Formula & Space group & System & Functional & Result \\
\hline
AlAu$_2$Zn & P6$_3$/mmc, No. 194 & constrained to the MgAu$_2$Al lattice & HISS+SOC & calculated band gap 0.00 eV \\
Rh$_2$LaB$_2$C & I4/mmm, No. 139 & constrained to the LaRh$_2$B$_2$N lattice & DFT (PBEsol) & lowest optical phonon at the zone centre (negative if imaginary) 114.8 cm⁻¹ \\